First-principles data

We ran the study of a defect in HSE06 (with r²SCAN+rVV10's lattice and size correction) on Sb on Si's site in CdAl2SiAs4 (I-4) and found that its EC − ED for Sb (HSE06) is 0.43 eV, its acceptor transition level of the defect above the valence band maximum (HSE06) is 1.57 eV and its HSE06-calculated depth ΔE of the deepest defect level from the closer of Ec and Ev is 0.43 eV.
We ran the study of a defect in HSE06 (with r²SCAN's lattice and size correction) on Sb on Ti's site in Mg2TiSnO6 (R-3) and found that its EC − ED for Sb (HSE06) is 1.02 eV, its acceptor transition level of the defect above the valence band maximum (HSE06) is 4.34 eV and its HSE06-calculated depth ΔE of the deepest defect level from the closer of Ec and Ev is 1.02 eV.